Simulation summary

## o-hafnium dioxide (Pca21), Y_{Hf}–Ti_{Hf}, charge 0, spin 1/2, about C1 symmetry, nucleus: Hf with 7 O at 2.08 to 2.20 Å, 2.13 Å from the atom with the most spin
HSE06 hybrid DFT results
remark: a lower, rearranged state exists; the electron may be partly the host's own
spin-up minus spin-down electron count in the atom's Voronoi cell: -0.007 electrons
integrated p spin density inside the atomic PAW sphere: -0.001 electrons
d-orbital spin population in the atom's PAW sphere: -0.007 electrons